Simulation summary

Within optB88-vdW, a nanosheet of SnSi4C3Ge2 (Imm2) (thickness 1 layer) is found to have a N(E) within ~0.2 eV of EF of 0.163 states/eV per atom.